PBE linear response run on cubic AuCo₃N (Pm3̄m, cubic), transition: Curie finished: Curie-Weiss temperature from linear response = 819 K